First-principles data

At the PET-MAD-S 1.6 (machine-learned potential) level, Ti2TaW5 in P42/mmc shows a GH of 65.89 GPa, a polycrystalline Young's modulus (Hill) of 178.5 GPa, a C11 of 279.1 GPa, a C12 of 165.8 GPa, a C13 of 168.1 GPa and a C33 of 278.7 GPa. According to r2SCAN, RbK₂Cu₃Sb₂ in R3̄m, no. 166 (using the RbK₂Cu₃As₂ cell parameters) has a GH of 17.69 GPa, a polycrystalline Young's modulus (Hill) of 46.48 GPa, a C11 of 59.90 GPa, a C12 of 32.18 GPa and a C13 of 29.91 GPa. At the MACE-MPA-0 (machine-learned potential) level, VRhCoIr in Pmmm, no. 47 shows a GH of 158.7 GPa, a polycrystalline Young's modulus (Hill) of 398.6 GPa, a νH of 0.256, a polycrystalline longitudinal sound velocity of 6.136 km s⁻¹, a transverse elastic wave velocity in the polycrystal of 3.513 km s⁻¹ and a Debye temperature from elastic constants of 493.2 K. At the PBEsol level, Ca3HgO in Pm-3m (remark: doubtful) shows a GH of 34.54 GPa, a polycrystalline Young's modulus (Hill) of 85.69 GPa, a C11 of 87.12 GPa, a C12 of 38.95 GPa, a νH of 0.240 and a polycrystalline longitudinal sound velocity of 4.446 km s⁻¹. According to EAM (force field), Ag₅Ni₄ in I4/mmm, no. 139 has a GH of 31.38 GPa, a polycrystalline Young's modulus (Hill) of 85.53 GPa, a C11 of 129.4 GPa, a C12 of 78.74 GPa, a C13 of 99.78 GPa and a C33 of 123.6 GPa. At the BLYP level, Cd₃SbI₃ in Pm, no. 6 shows a GH of 5.24 GPa, a polycrystalline Young's modulus (Hill) of 13.65 GPa, a νH of 0.303, a polycrystalline longitudinal sound velocity of 2.090 km s⁻¹ and a transverse elastic wave velocity in the polycrystal of 1.111 km s⁻¹. At the PBEsol level, CaIn₂I₄ in C2/m, no. 12 shows a GH of 6.08 GPa, a polycrystalline Young's modulus (Hill) of 15.62 GPa, a νH of 0.283, a polycrystalline longitudinal sound velocity of 2.054 km s⁻¹ and a transverse elastic wave velocity in the polycrystal of 1.129 km s⁻¹. At the PET-OMat-S (machine-learned potential) level, SrPtAl2 in P21/m (on the lattice of SrFeAl2) shows a GH of 38.31 GPa, a polycrystalline Young's modulus (Hill) of 99.10 GPa, a νH of 0.293, a polycrystalline longitudinal sound velocity of 4.474 km s⁻¹, a transverse elastic wave velocity in the polycrystal of 2.420 km s⁻¹ and a Debye temperature from elastic constants of 289.8 K. At the WC level, NaCuSe in P63/mmc shows a GH of 24.41 GPa, a polycrystalline Young's modulus (Hill) of 61.83 GPa, a C11 of 126.5 GPa, a C12 of 56.97 GPa and a C13 of 18.94 GPa. At the SevenNet-0+D3(BJ) (machine-learned potential) level, SrTiAs₂O₈ in C2/c, no. 15 shows a GH of 37.59 GPa, a polycrystalline Young's modulus (Hill) of 93.52 GPa, a νH of 0.244, a polycrystalline longitudinal sound velocity of 5.209 km s⁻¹, a transverse elastic wave velocity in the polycrystal of 3.031 km s⁻¹ and a Debye temperature from elastic constants of 415.6 K. According to PET-OMat-S (machine-learned potential), WFe2Ni5 in I4/mmm has a GH of 88.04 GPa, a polycrystalline Young's modulus (Hill) of 229.8 GPa, a C11 of 330.5 GPa, a C12 of 93.14 GPa, a C13 of 157.3 GPa and a C33 of 297.6 GPa. At the SevenNet-0 (machine-learned potential) level, Li3MgCr2Pd18 in I4mm (remark: not the ground state) shows a GH of 38.00 GPa, a polycrystalline Young's modulus (Hill) of 104.1 GPa, a C11 of 200.4 GPa, a C12 of 84.36 GPa, a C13 of 119.5 GPa and a C33 of 157.2 GPa. According to PET-OMat-S (machine-learned potential), AuAg in I41/amd (started as Fddd) has a GH of 23.52 GPa, a polycrystalline Young's modulus (Hill) of 65.93 GPa, a C11 of 130.3 GPa, a C12 of 100.0 GPa, a C13 of 103.0 GPa and a C33 of 130.1 GPa. At the MACE-MPA-0 (machine-learned potential) level, Y12AlSn3 in P4/mmm shows a GH of 28.75 GPa, a polycrystalline Young's modulus (Hill) of 70.65 GPa, a C11 of 68.96 GPa, a C12 of 31.61 GPa, a C13 of 30.75 GPa and a C33 of 66.87 GPa. According to PBEsol, BaCuPS₄ in I4̄, no. 82 has a GH of 10.95 GPa, a polycrystalline Young's modulus (Hill) of 29.80 GPa, a C11 of 68.61 GPa, a C12 of 27.13 GPa and a C13 of 31.01 GPa. At the MACE-MPA-0 (machine-learned potential) level, Ca₃GeO₅ in P4̄3m, no. 215 shows a GH of 23.41 GPa, a polycrystalline Young's modulus (Hill) of 64.94 GPa, a C11 of 121.3 GPa, a C12 of 83.44 GPa, a C44 of 26.96 GPa and a νH of 0.387. According to GAM, LaScCu₂O₄ in P3̄m1, no. 164 has a GH of 29.28 GPa, a polycrystalline Young's modulus (Hill) of 80.15 GPa, a C11 of 137.3 GPa, a C12 of 68.05 GPa and a C13 of 72.25 GPa. According to SevenNet-0 (machine-learned potential), InAl₄N₂P₃ in R3m, no. 160 has a GH of 32.60 GPa, a polycrystalline Young's modulus (Hill) of 87.91 GPa, a C11 of 138.7 GPa, a C12 of 74.11 GPa, a C13 of 65.65 GPa and a C33 of 184.2 GPa. At the MACE-MPA-0 (machine-learned potential) level, CsLaTe₂ in P6₃/mmc, no. 194 shows a GH of 14.43 GPa, a polycrystalline Young's modulus (Hill) of 36.65 GPa, a C11 of 48.59 GPa, a C12 of 16.99 GPa, a C13 of 15.64 GPa and a C33 of 45.18 GPa. According to optB88-vdW, NaLi₂LaBi₂ in P3̄m1, no. 164 has a GH of 28.11 GPa, a polycrystalline Young's modulus (Hill) of 66.61 GPa, a C11 of 77.99 GPa, a C12 of 14.59 GPa and a C13 of 17.37 GPa. At the PET-OMat-S (machine-learned potential) level, Mg₂Cd₂S₂SeTe in Amm2, no. 38 shows a GH of 15.51 GPa, a polycrystalline Young's modulus (Hill) of 41.71 GPa, a νH of 0.344, a polycrystalline longitudinal sound velocity of 4.025 km s⁻¹, a transverse elastic wave velocity in the polycrystal of 1.961 km s⁻¹ and a Debye temperature from elastic constants of 216.0 K. At the EAM (force field) level, W₂Mo₂Ni in P1, no. 1 shows a GH of 106.9 GPa, a polycrystalline Young's modulus (Hill) of 278.7 GPa, a νH of 0.303, a polycrystalline longitudinal sound velocity of 5.294 km s⁻¹, a transverse elastic wave velocity in the polycrystal of 2.813 km s⁻¹ and a Debye temperature from elastic constants of 377.8 K. At the PET-OMat-S (machine-learned potential) level, Ta₃Pt₅ in Cmmm, no. 65 shows a GH of 95.98 GPa, a polycrystalline Young's modulus (Hill) of 253.3 GPa, a νH of 0.320, a polycrystalline longitudinal sound velocity of 4.319 km s⁻¹, a transverse elastic wave velocity in the polycrystal of 2.224 km s⁻¹ and a Debye temperature from elastic constants of 292.8 K. According to PET-MAD-S 1.6 (machine-learned potential), In₄NP₂Sb in Pmm2, no. 25 has a GH of 27.47 GPa, a polycrystalline Young's modulus (Hill) of 72.84 GPa, a νH of 0.326, a hardness (Vickers, empirical estimate) of 4.147 GPa, a polycrystalline longitudinal sound velocity of 4.388 km s⁻¹ and a transverse elastic wave velocity in the polycrystal of 2.230 km s⁻¹. According to MACE-MPA-0 (machine-learned potential), LiHfIrGe in F4̄3m, no. 216 has a GH of 69.28 GPa, a polycrystalline Young's modulus (Hill) of 186.7 GPa, a C11 of 242.9 GPa, a C12 of 184.7 GPa, a C44 of 122.2 GPa and a νH of 0.347. At the MACE-MPA-0 (machine-learned potential) level, CdCoO2 in P4/mmm shows a GH of 70.94 GPa, a polycrystalline Young's modulus (Hill) of 185.9 GPa, a C11 of 267.8 GPa, a C12 of 98.36 GPa, a C13 of 118.4 GPa and a C33 of 262.3 GPa. According to MACE-MPA-0 (machine-learned potential), La₄PTe₂S in P2/m, no. 10 has a GH of 32.42 GPa, a polycrystalline Young's modulus (Hill) of 81.99 GPa, a νH of 0.265, a polycrystalline longitudinal sound velocity of 4.101 km s⁻¹, a transverse elastic wave velocity in the polycrystal of 2.321 km s⁻¹ and a Debye temperature from elastic constants of 246.9 K. At the r2SCAN level, L21 TiFe₂Si (using the TiFe₂Ge cell parameters) shows a GH of 148.4 GPa, a polycrystalline Young's modulus (Hill) of 358.1 GPa, a C11 of 414.8 GPa, a C12 of 97.60 GPa and a C44 of 142.0 GPa. According to PET-OMAD-S (machine-learned potential), MgZn₂Bi₂ in P3̄m1, no. 164 has a GH of 7.90 GPa, a polycrystalline Young's modulus (Hill) of 22.36 GPa, a C11 of 60.23 GPa, a C12 of 39.92 GPa, a C13 of 31.66 GPa and a C33 of 67.22 GPa. According to PET-OMat-S (machine-learned potential), WFe2Zn in P4/mmm (remark: doubtful: it relaxed to a cell whose proportions differ from the given one's by over 8%) has a GH of 27.99 GPa, a polycrystalline Young's modulus (Hill) of 78.77 GPa, a C11 of 268.6 GPa, a C12 of 117.0 GPa, a C13 of 140.6 GPa and a C33 of 125.8 GPa. According to PBEsol, Ti₂MnFeIr₂Al₂ in P4̄m2, no. 115 has a GH of 118.2 GPa, a polycrystalline Young's modulus (Hill) of 302.1 GPa, a C11 of 393.5 GPa, a C12 of 128.4 GPa, a C13 of 157.5 GPa and a C33 of 367.2 GPa. According to MACE-MPA-0 (machine-learned potential), Mn₄PtPd₂Ni₃ in P4mm, no. 99 has a GH of 52.83 GPa, a polycrystalline Young's modulus (Hill) of 143.2 GPa, a C11 of 194.5 GPa, a C12 of 140.8 GPa, a C13 of 155.8 GPa and a C33 of 184.4 GPa.